Computed values

r2SCAN+rVV10 predicts that monoclinic Bi$_3$SbS$_6$ (Pc, monoclinic) has a net magnetization of 0.00 μB/atom.

r2SCAN+rVV10 gives monoclinic BeAl$_2$SiO$_6$ (C2, monoclinic) a net magnetization of 0.00 μB/atom.

r2SCAN+U+rVV10 predicts that cubic Ba$_4$Fe$_6$O$_{12}$Se (I$\bar{4}$3m, cubic) has a net magnetization of 0.00 μB/atom.

DFT-r2SCAN gives monoclinic Ca$_6$Sc$_{15}$Th$_2$HfO$_{32}$ (Pm, monoclinic) a theoretical density of 5.11 g/cm³, a signed distance to the hull of all other phases (positive above) of 89 meV atom⁻¹ and a density of states at the Fermi level of 0.20 per eV per atom.

r2SCAN+rVV10 gives orthorhombic Ba$_3$Al$_2$As$_4$ (Pnma, orthorhombic) a theoretical density of 4.88 g/cm³, a signed distance to the hull of all other phases (positive above) of -20 meV atom⁻¹ and a cohesion energy of 4.12 eV atom⁻¹. In experiments on Ba3Al2As4 (orthorhombic), the density is 4.909 g/cm³ (200 K, from X-ray cell).

DFT-r2SCAN predicts that tetragonal MgCdBe$_2$Te$_4$ (I$\bar{4}$2m, tetragonal) has a theoretical density of 4.90 g/cm³, a signed distance to the hull of all other phases (positive above) of 64 meV atom⁻¹ and a cohesion energy of 3.01 eV atom⁻¹.

DFT-r2SCAN gives monoclinic Cu$_2$ZnGeO$_4$ (P2/c, monoclinic) a K$_0$ of 159 GPa.

r2SCAN+rVV10 gives weberite-type La$_3$TaO$_7$ a K$_0$ of 154 GPa.

DFT-HSE06 predicts that orthorhombic Sr$_3$Si$_4$Se (Pnma, orthorhombic) has a theoretical energy gap of 1.79 eV.

DFT-r2SCAN predicts that hexagonal RhB (P6$_3$/mmc, hexagonal) has a net magnetization of 0.00 μB/atom.

r2SCAN+rVV10 gives the (4 0 $\bar{1}$) monoclinic Sb$_3$Te$_2$S$_2$ surface (C2/m, monoclinic) a surface energy of 0.23 J/m2.

rVV10 predicts that TaWSe4 (P-3m1) has a formation enthalpy of -0.56 eV atom⁻¹.

DFT-r2SCAN predicts that triclinic Ti$_{10}$O$_{19}$ (P$\bar{1}$, triclinic) has a formation enthalpy of -3.29 eV atom⁻¹. Experimentally, Ti10O19 (phase not stated) has a formation enthalpy of -8967.7 kJ/mol (298 K).

DFT-HSE06 gives rhombohedral Mg$_5$Ni$_2$ZnSb$_2$Te$_4$ (R3m, rhombohedral) a theoretical energy gap of 0.00 eV.

DFT-r2SCAN gives hexagonal LiSrSb (P6$_3$/mmc, hexagonal) a theoretical density of 4.25 g/cm³, a signed distance to the hull of all other phases (positive above) of 7 meV atom⁻¹ and a cohesion energy of 3.10 eV atom⁻¹.

r2SCAN+rVV10 gives the (0001) rhombohedral Cs$_2$Pt$_2$In surface (R$\bar{3}$m, rhombohedral) a surface energy of 0.10 J/m2.